When O diffusion in Rh toward the stepped (211) surface (surface coverage of 5.6 O atoms per nm², 4 per supercell, most weakly adsorbed atom going from its most favorable site no deeper than 2.15 Å to its most favorable surface site, the rest left on the surface) is calculated with RPBE + harmonic transition-state theory on rescaled rev-vdW-DF2 geometries and vibrations (remark: not checked against measurements), the lg(k/s⁻¹) at 200 °C is 8.9, the lg(k/s⁻¹) at 300 °C is 9.7 and the lg(k/s⁻¹) at 400 °C is 10.2. When the reaction Si-O + H2S → Si-SH + H-O of one molecule with one Si-O bond in amorphous silicon oxycarbide with 9% C and no H (modelled as Si42C10O64) (at one 1.68 Å bond picked for a low transition state, with the attacked Si bonded to 3 O and 1 C, and the leaving O to 2 Si at an angle of 125° to the bond) is calculated with transition-state theory on r2SCAN+rVV10 (remark: not checked against measurements; the glass is a bond-switching model; may be several orders of magnitude too high; no tunnelling or back reaction), the log10 of the reaction rate constant k in s⁻¹ at 25 °C, starting from the molecular precursor state beside the bond is -3.8 and the decadic logarithm of the rate in s⁻¹, normalised per bond, with the dissolved molecules in equilibrium with 1 bar of gas at 25 °C is -3.8. When inward diffusion of N at the Si-terminated tetragonal WSi2(112) surface (the most weakly bound atom of an adsorbed layer of 9.7 N atoms/nm² (8 per cell), with the others left on the surface, from its most stable site up to 2.15 Å deep to that 2.15 to 4.3 Å deep) is calculated with RPBE + harmonic transition-state theory on rescaled rev-vdW-DF2 geometries and vibrations (remark: not checked against measurements; the layer reconstructs the surface, and other reconstructions may be lower), the lg(k/s⁻¹) at 200 °C is -19.0, the lg(k/s⁻¹) at 300 °C is -13.4 and the lg(k/s⁻¹) at 400 °C is -9.5. When H penetration into Ru(10$\bar{1}$1) (1.5 H atoms per nm², from the lowest-energy site up to 2.15 Å below the surface to the lowest-energy site 2.15–4.3 Å below it, without tunneling) is calculated with RPBE + harmonic transition-state theory on rescaled rev-vdW-DF2 geometries and vibrations (remark: the same calculation in rev-vdW-DF2 missed its lab check), the lg(k/s⁻¹) at 200 °C is 8.5, the lg(k/s⁻¹) at 300 °C is 9.3 and the lg(k/s⁻¹) at 400 °C is 9.8. When outward migration of N at the γ-TiAl(110) surface with Al termination (indices of the four-atom cell, the most weakly bound atom of an adsorbed layer of 4.4 N atoms/nm² (3 per cell), with the others left on the surface, from its most stable site 2.15 to 5 Å deep to that up to 2.15 Å deep) is calculated with rev-vdW-DF2 + harmonic transition-state theory (remark: not checked against measurements; the shallow and deep sites lie at nearly one depth), the lg(k/s⁻¹) at 200 °C is -9.9, the lg(k/s⁻¹) at 300 °C is -5.9 and the lg(k/s⁻¹) at 400 °C is -3.1. When N diffusion toward the bulk at the Al-terminated Al$_3$Ta(110) surface (nitrogen at 1.4 atoms per nm², moving from its lowest energy minimum at depths up to 2.15 Å to its lowest at depths of 2.15 to 5 Å) is calculated with r2SCAN+rVV10 + harmonic transition-state theory on rescaled rev-vdW-DF2 geometries and vibrations (remark: not checked against measurements), the lg(k/s⁻¹) at 200 °C is -1.3, the lg(k/s⁻¹) at 300 °C is 1.1 and the lg(k/s⁻¹) at 400 °C is 2.9. We ran r2SCAN+rVV10 + harmonic transition-state theory on rescaled rev-vdW-DF2 geometries and vibrations on inward migration of sulfur at the Si/Ti-terminated (210) surface of TiSi (axes b < c < a, 1.0 S atoms/nm², from its most stable site on the surface to that up to 2.15 Å deep) (remark: not checked against measurements; the saddle leads to a state with a displaced host atom) and found that its lg(k/s⁻¹) at 200 °C is -32.4, its lg(k/s⁻¹) at 300 °C is -24.6 and its lg(k/s⁻¹) at 400 °C is -19.1. We ran RPBE + harmonic transition-state theory on rescaled rev-vdW-DF2 geometries and vibrations on migration of the F atom from a deeper site toward the Si-terminated (011) surface of PtSi (b < a < c, 1.3×10¹⁴ F atoms/cm², outward from the best site 2.37 to 4.73 Å down to the best site in the top 2.37 Å) (remark: not checked against measurements) and found that its lg(k/s⁻¹) at 200 °C is 0.3, its lg(k/s⁻¹) at 300 °C is 2.5 and its lg(k/s⁻¹) at 400 °C is 4.0. We ran rev-vdW-DF2 + harmonic transition-state theory on outward diffusion of H at the Mo(111) surface (the most weakly bound atom of an adsorbed layer of 9.7 H atoms/nm² (5 per cell), with the others left on the surface, from its most stable site 2.15 to 4.3 Å deep to that up to 2.15 Å deep, no tunneling) (remark: not checked against measurements) and found that its lg(k/s⁻¹) at 200 °C is 11.7, its lg(k/s⁻¹) at 300 °C is 12.0 and its lg(k/s⁻¹) at 400 °C is 12.2. We ran transition-state theory on r2SCAN+rVV10 on the reaction Si-O + H2S → Si-SH + H-O of one molecule with one Si-O bond in HfSiO$_4$ (amorphous) (single site picked for low TS energy, d(Si–O) = 1.63 Å, attacked Si coordination 4 O, leaving O coordination 1 Si + 1 Hf, ∠Si–O–Hf = 121°) (remark: not checked against measurements; a learned potential made the glass; other bonds change too; the search is unsure in glasses with a metal; the highest of 2 saddles; includes the molecule's move from another atom, where it may react more easily; rough, as the saddle's unstable mode wasn't resolved; no tunnelling or back reaction) and found that its log10 of the reaction rate constant k in s⁻¹ at 400 °C, starting from the molecular precursor state beside the bond is 0.4 and its log10 of the reaction rate constant k in s⁻¹ at 900 °C, starting from the molecular precursor state beside the bond is 5.6. When the reaction Ti-O + NH3 → Ti-NH2 + H-O of one molecule with one Ti-O bond in amorphous TiSi2O6 (at one 2.18 Å bond picked for a low product, with the attacked Ti bonded to 6 O, and the leaving O to 3 Ti at angles of 92° and 98° to the bond) is calculated with transition-state theory on r2SCAN+rVV10 (remark: not checked against measurements; a learned potential made the glass; other bonds change too; may be several orders of magnitude too high; the search is unsure in glasses with a metal; includes the molecule's move from another atom, where it may react more easily; no tunnelling or back reaction), the log10 of the reaction rate constant k in s⁻¹ at 25 °C, starting from the molecular precursor state beside the bond is -4.5. We ran transition-state theory on r2SCAN+rVV10 on the reaction W-O + HF → W-F + H-O of one molecule with one W-O bond in WO$_3$ (amorphous) (typical site: r(W–O) = 1.69 Å, attacked W bonded to 6 O, leaving O bonded to 1 W) (remark: not checked against measurements; a learned potential made the glass; its cells are open ones, with large voids; the search is unsure in glasses with a metal; the attacked bond doesn't fully break; no tunnelling or back reaction) and found that its log10 of the reaction rate constant k in s⁻¹ at 400 °C, starting from the molecular precursor state beside the bond is 4.5, its decadic logarithm of the rate in s⁻¹, normalised per bond, with the dissolved molecules in equilibrium with 1 bar of gas at 400 °C is 1.3, its log10 of the reaction rate constant k in s⁻¹ at 900 °C, starting from the molecular precursor state beside the bond is 7.5 and its decadic logarithm of the rate in s⁻¹, normalised per bond, with the dissolved molecules in equilibrium with 1 bar of gas at 900 °C is 3.2. We ran RPBE + harmonic transition-state theory on rescaled rev-vdW-DF2 geometries and vibrations on outward migration of boron at W(110) (1.8 B nm⁻², initial state: lowest-energy site 2.15–4.3 Å deep, final state: lowest-energy site ≤ 2.15 Å deep) (remark: not checked against measurements) and found that its lg(k/s⁻¹) at 200 °C is -4.5, its lg(k/s⁻¹) at 300 °C is -1.4 and its lg(k/s⁻¹) at 400 °C is 0.8. When inward transport of H at the Si-terminated RhSi(011) surface (MnP structure type) (axes b < a < c, the most weakly bound atom of an adsorbed layer of 10.1 H atoms/nm² (8 per cell), with the others left on the surface, from its most stable site on the surface to that up to 2.15 Å deep, no tunneling) is calculated with r2SCAN+rVV10 + harmonic transition-state theory on rescaled rev-vdW-DF2 geometries and vibrations (remark: not checked against measurements), the lg(k/s⁻¹) at 200 °C is 0.8, the lg(k/s⁻¹) at 300 °C is 2.9 and the lg(k/s⁻¹) at 400 °C is 4.4. When F diffusion toward the bulk at the Si-terminated Mo$_3$Si(110) surface (weakest-bound F_ads of 7 per cell (10.3 atoms nm⁻²), starting in the first 2.15 Å below the surface and ending 2.15–4.3 Å below it, both at minimum-energy sites, coadsorbates staying on the surface) is calculated with BEEF-vdW + harmonic transition-state theory on rescaled rev-vdW-DF2 geometries and vibrations (remark: not checked against measurements), the lg(k/s⁻¹) at 200 °C is 12.7, the lg(k/s⁻¹) at 300 °C is 12.7 and the lg(k/s⁻¹) at 400 °C is 12.8. We ran RPBE + harmonic transition-state theory on rescaled rev-vdW-DF2 geometries and vibrations on P penetration into Pd(111) (P coverage 1.7 atoms/nm², from the most stable surface site to the most stable subsurface site up to 2.15 Å deep) (remark: not checked against measurements) and found that its lg(k/s⁻¹) at 200 °C is 3.7, its lg(k/s⁻¹) at 300 °C is 5.3 and its lg(k/s⁻¹) at 400 °C is 6.4. We ran transition-state theory on r2SCAN+rVV10 on the reaction Ge-Se + H2 → Ge-H + H-Se of one molecule with one Ge-Se bond in amorphous GeSe (at one 2.53 Å bond picked for a low transition state, with the attacked Ge bonded to 2 Se and 1 Ge, and the leaving Se to 2 Ge at an angle of 99° to the bond) (remark: not checked against measurements; a learned potential made the glass; may be several orders of magnitude too high; the highest of 2 saddles; a higher saddle may lie on the way; no tunnelling or back reaction) and found that its log10 of the reaction rate constant k in s⁻¹ at 25 °C, starting from the molecular precursor state beside the bond is -1.6 and its decadic logarithm of the rate in s⁻¹, normalised per bond, with the dissolved molecules in equilibrium with 1 bar of gas at 25 °C is -8.0. When boron in-diffusion at the Al-terminated (001) surface of θ-CuAl$_2$ (boron at 1.4 atoms per nm², moving from its lowest energy minimum at depths up to 2.15 Å to its lowest at depths of 2.15 to 5 Å) is calculated with BEEF-vdW + harmonic transition-state theory on rescaled rev-vdW-DF2 geometries and vibrations (remark: not checked against measurements), the lg(k/s⁻¹) at 200 °C is 9.5, the lg(k/s⁻¹) at 300 °C is 10.2 and the lg(k/s⁻¹) at 400 °C is 10.6.